crystal & system & functional & remark & result \\
\hline
InGaZnO₄ quenched into the amorphous state at 3 K ps⁻¹ & O atom (bonded to 2 In and 1 Zn at 1.89 to 2.06 Å) (the lower in coupling of 2 such), non-defective cell, melt-quench realization 3 & r2SCAN & such values missed their lab check; a learned potential made the glass & electric quadrupole coupling constant C_Q of the O-17 nucleus 4.53 MHz; electric field gradient asymmetry parameter 0.36 \\
amorphous In-Ga-Zn oxide (In:Ga:Zn = 4:1:1) & O atom (bonded to 3 In at 2.09 to 2.17 Å), defect-free, quenched sample 4 & r2SCAN with semicore states & such values missed their lab check; a learned potential made the glass & electric quadrupole coupling constant C_Q of the O-17 nucleus -3.64 MHz \\
a-InGaZnO (In:Ga:Zn = 3:1:2) & O atom (bonded to 2 In and 2 Zn; 3.64 Å from the defect) at an O vacancy (charge 0; the missing O was bonded to 4 In; nearest metals In at 1.7 Å, In at 2.1 Å, In at 2.2 Å, In at 2.4 Å and Ga at 3.4 Å) & HSE06 on r2SCAN geometries & such values missed their lab check; a learned potential made the glass; includes a lasting rearrangement of the glass & electric quadrupole coupling constant C_Q of the O-17 nucleus 2.35 MHz \\
a-InGaZnO (In:Ga:Zn = 2:1:2) & O atom (bonded to 1 In and 3 Zn at 1.97 to 2.15 Å), non-defective cell, melt-quench realization 1 & LAK on r2SCAN geometries & such values missed their lab check; a learned potential made the glass; the sign means little, as η is near 1 & electric quadrupole coupling constant C_Q of the O-17 nucleus -2.18 MHz \\
a-InGaZnO (In:Ga:Zn = 3:1:1) & O atom (bonded to 3 In and 1 Ga; 2.88 Å from the defect) at interstitial H (charge +1; as a hydroxyl; nearest metals In at 2.4 Å, In at 2.5 Å, In at 2.6 Å, Ga at 3.1 Å and In at 3.1 Å) & r2SCAN & such values missed their lab check; a learned potential made the glass & electric quadrupole coupling constant C_Q of the O-17 nucleus -3.21 MHz; electric field gradient asymmetry parameter 0.33 \\
amorphous In-Ga-Zn oxide (In:Ga:Zn = 2:2:1) & O atom (bonded to 1 In and 2 Ga at 1.82 to 2.24 Å), defect-free, quenched sample 2 & HSE06 on r2SCAN geometries & such values missed their lab check; a learned potential made the glass & electric quadrupole coupling constant C_Q of the O-17 nucleus 4.69 MHz \\
a-In-Zn-O (cation ratio In:Zn = 1:1) & O atom (bonded to 3 In and 1 Zn; 3.35 Å from the defect) at interstitial H (charge +1; as a hydroxyl; nearest metals In at 2.5 Å, In at 2.6 Å, In at 2.9 Å, In at 3.2 Å and Zn at 3.2 Å) & HSE06 on r2SCAN geometries & such values missed their lab check; a learned potential made the glass; includes a lasting rearrangement of the glass & electric quadrupole coupling constant C_Q of the O-17 nucleus 1.87 MHz \\
amorphous In-Ga-Zn oxide (In:Ga:Zn = 1:1:4) & O atom (bonded to 1 In, 1 Ga and 2 Zn; 2.62 Å from the defect) at interstitial H (charge -1; as a hydroxyl; nearest metals Zn at 2.3 Å, In at 2.6 Å, Ga at 2.7 Å, In at 2.8 Å and Ga at 2.8 Å) & HSE06 on r2SCAN geometries & such values missed their lab check; a learned potential made the glass; it may ionize in a larger cell; metals trap two of the electrons, and in HSE06 such forms are almost never as stable as charge +1 & electric quadrupole coupling constant C_Q of the O-17 nucleus 2.28 MHz \\
a-InGaZnO (In:Ga:Zn = 1:3:2) & O atom (bonded to 1 Ga and 2 Zn; 3.01 Å from the defect) at an O vacancy holding one H (charge -1; as H on metal; the missing O was bonded to 2 In and 1 Ga; nearest metals Ga at 1.8 Å, In at 1.8 Å, In at 2.0 Å, Ga at 3.2 Å and Ga at 3.2 Å) & r2SCAN & such values missed their lab check; a learned potential made the glass; it may ionize in a larger cell; metals trap two of the electrons, and in HSE06 such forms are almost never as stable as charge +1 & electric quadrupole coupling constant C_Q of the O-17 nucleus 4.52 MHz; electric field gradient asymmetry parameter 0.21 \\
a-InGaZnO (In:Ga:Zn = 2:1:1) & O atom (bonded to 3 In and 1 Ga; to 2 In and 1 Ga without the defect; 3.02 Å from the defect) at interstitial H (charge -1; as a hydroxyl; nearest metals In at 2.8 Å, In at 2.8 Å, In at 2.9 Å, In at 3.0 Å and In at 3.1 Å) & r2SCAN & such values missed their lab check; a learned potential made the glass; it may ionize in a larger cell; metals trap two of the electrons, and in HSE06 such forms are almost never as stable as charge +1; includes a lasting rearrangement of the glass & electric quadrupole coupling constant C_Q of the O-17 nucleus -3.78 MHz; electric field gradient asymmetry parameter 0.58 \\
a-In-Zn-O (cation ratio In:Zn = 1:3) & O atom (bonded to 1 In and 3 Zn at 1.92 to 2.58 Å), non-defective cell, melt-quench realization 1 & r2SCAN with semicore states & such values missed their lab check; a learned potential made the glass & electric quadrupole coupling constant C_Q of the O-17 nucleus 4.00 MHz \\
a-InGaZnO (In:Ga:Zn = 1:3:6) & O atom (bonded to 1 In, 1 Ga and 1 Zn; 2.58 Å from the defect) at an O vacancy (charge 0; the missing O was bonded to 2 Ga and 1 Zn; nearest metals Ga at 1.3 Å, Ga at 1.3 Å, Zn at 3.0 Å, Zn at 3.0 Å and Zn at 3.5 Å) & r2SCAN & such values missed their lab check; a learned potential made the glass; includes a lasting rearrangement of the glass & electric quadrupole coupling constant C_Q of the O-17 nucleus 4.47 MHz; electric field gradient asymmetry parameter 0.21 \\
a-In-Ga-O (cation ratio In:Ga = 1:2) & O atom (bonded to 2 In and 2 Ga at 1.83 to 2.24 Å), non-defective cell, melt-quench realization 2 & HSE06 on r2SCAN geometries & such values missed their lab check; a learned potential made the glass & electric quadrupole coupling constant C_Q of the O-17 nucleus -2.58 MHz \\
a-InGaZnO (In:Ga:Zn = 2:3:1) & O atom (bonded to 1 In, 1 Ga and 1 Zn at 1.89 to 2.08 Å), non-defective cell, melt-quench realization 2 & LAK on r2SCAN geometries & such values missed their lab check; a learned potential made the glass & electric quadrupole coupling constant C_Q of the O-17 nucleus 5.04 MHz \\
a-In-Ga-O (cation ratio In:Ga = 2:1) & O atom (bonded to 1 In and 2 Ga; 3.76 Å from the defect) at interstitial H (charge -1; as a hydroxyl; nearest metals Ga at 2.4 Å, In at 2.6 Å, In at 2.6 Å, Ga at 2.8 Å and In at 2.9 Å) & LAK on r2SCAN geometries & such values missed their lab check; a learned potential made the glass; metals trap two of the electrons, and in HSE06 such forms are almost never as stable as charge +1 & electric quadrupole coupling constant C_Q of the O-17 nucleus 5.09 MHz \\
a-InGaZnO (In:Ga:Zn = 5:1:3) & O atom (bonded to 2 In and 2 Zn; 3.20 Å from the defect) at an O vacancy holding two H (charge 0; as two H on metals; the missing O was bonded to 3 In and 1 Zn; nearest metals In at 2.0 Å, In at 2.5 Å, Zn at 2.5 Å, In at 2.7 Å and In at 2.8 Å) & HSE06 on r2SCAN geometries & such values missed their lab check; a learned potential made the glass; includes a lasting rearrangement of the glass & electric quadrupole coupling constant C_Q of the O-17 nucleus 2.57 MHz \\